Crystal & System & Theory & Remark & Result \\
\hline
layer of adsorbed (CH$_3$)$_3$CN on silicon-terminated NbSi$_2$ (10$\bar{1}$2) & 2.05 nm² cell & RPBE//rev-vdW-DF2 & not checked against measurements & mean formation energy per adsorbate (0.5 per nm², against CH4(g), NH3(g) and H2(g)) 3.45 eV; mean formation energy per adsorbate (1.0 per nm², against CH4(g), NH3(g) and H2(g)) 3.44 eV; mean formation energy per adsorbate (1.5 per nm², against CH4(g), NH3(g) and H2(g)) 3.47 eV; mean formation energy per adsorbate (2.0 per nm², against CH4(g), NH3(g) and H2(g)) 3.49 eV; mean formation energy per adsorbate (2.4 per nm², against CH4(g), NH3(g) and H2(g)) 3.63 eV; mean formation energy per adsorbate (2.9 per nm², against CH4(g), NH3(g) and H2(g)) 3.74 eV \\
Hf(MeCp)2Me(OMe) adsorbed on α-cristobalite SiO2(101) with 2.4 OSiMe3 and 2.4 OH per nm² & coverage 0.61 per nm², intact & r2SCAN+rVV10 & one of several forms of this termination & net Bader charge on the adsorbate 0.00 e; vacuum level shift on adsorption 0.16 eV \\
Mo thermal ALD on Mo(321) (precursor: Mo(C5H5)(CO)2(NO), reactant: H$_2$) & doses: 10 Pa for 2 s then 100 Pa for 10 s, with 5 s purges & a mean-field microkinetic model on RPBE//rev-vdW-DF2 (worse than guessing on published processes) & this model missed its lab check; every site acts as a step edge in the model; the model has no sink for the precursor's carbon, so any that stays limits growth; saturation is unsure, as dense layers rebuild the surface; no growth of Mo, with solid Mo2C favoured; that may be false, as this functional puts deposition too far uphill; not yet steady & net Mo growth per cycle (300 °C) 0.064 atoms/nm² \\
isolated neutral Ni–Lu diatomic system & lowest electronic state found, relative to the separate atoms & scalar-relativistic MP2 & not checked against measurements & interaction energy (0.3 Å apart) 10825.3 eV; interaction energy (0.35 Å apart) 7149.3 eV; interaction energy (0.8 Å apart) 376.3 eV; interaction energy (0.9 Å apart) 213.7 eV \\
solute NbO(OH)2-NHNbO(OH)2 in liquid H2O & initial state, bond at the dash not yet attacked & ωB97M-V/SMD//B3LYP-D4 & - & Nb-N Wiberg bond order (bond to the leaving group) 0.88; intrinsic atomic orbital charge on the central Nb 1.85 e; intrinsic atomic orbital charge on the leaving N -1.02 e; HOMO energy -10.074 eV; LUMO energy (may be a diffuse state) 0.548 eV \\
gaseous CuCl(PMe3) & name: chloro(trimethylphosphine)copper & ωB97M-V//ωB97X-D3(BJ) & the ion is at best metastable & Cu 4s share of the extra electron's orbital in the relaxed anion 62 %; P 3s share of the extra electron's orbital in the relaxed anion 5 %; P 3p share of the extra electron's orbital in the relaxed anion 5 %; share of the extra electron's orbital in the relaxed anion that lies outside the free atoms' occupied shells 21 %; root-mean-square radius of the extra electron's orbital in the relaxed anion 2.8 Å \\
SiO$_2$ (amorphous) on MoS$_2$ (monolayer) & mean line of the regular S atoms inside the monolayer MoS2 in a stack & r2SCAN ΔSCF on HSE06+D3(BJ) geometries & one small model of the interface & core-level S 2p3/2 binding energy (from the valence band maximum of monolayer MoS2, calibrated to one measured line) 161.06 eV \\
wurtzite GaN & point defect N$_\text{Ga}$, in its lowest form at each charge & HSE06 & not checked against measurements & lowest principal value of the elastic dipole (positive if it expands the crystal) (charge +1, Fermi level at the valence band top) -14.5 eV; middle principal value of the elastic dipole (positive if it expands the crystal) (charge +1, Fermi level at the valence band top) -14.5 eV; highest principal value of the elastic dipole (positive if it expands the crystal) (charge +1, Fermi level at the valence band top) 2.0 eV \\